Simulation summary

| crystal | case | theory | remark | harmonic vibrational frequency of the guest's highest mode with the glass atoms frozen [1/cm] | 2nd highest harmonic frequency from the guest-only partial Hessian [1/cm] | 3rd largest harmonic wavenumber of the guest species with the host immobilized [1/cm] | 4th largest harmonic wavenumber of the guest species with the host immobilized [1/cm] | 5th largest harmonic wavenumber of the guest species with the host immobilized [1/cm] |
|---|---|---|---|---|---|---|---|---|
| densified SiO2 glass | one triplet O2 molecule, at one cell's bottleneck, in a ring of 9 Si and 9 O atoms, centred 2.08 Å from the nearest atom of the undisturbed glass, closest contact O to O 2.34 Å, at the transition state | r2SCAN+rVV10 | the glass is a bond-switching model; the search can miss sites where the gas takes an electron or reacts; a lower path may be missing | 1610 | 350 | 290 | 220 | 200 |